{"formula": "rhombohedral Al10MoNb", "sg": "R-3, #148", "xc": "r2SCAN", "density of states N(E) averaged over approximately EF ± 0.4 eV [states/eV per atom]": 0.203}
{"formula": "Chevrel-phase PbMo6S8", "case": "biaxially strained by +3% in the (0001) plane", "xc": "LDA", "remark": "doubtful", "density of states N(E) averaged over approximately EF ± 0.4 eV [states/eV per atom]": 0.502}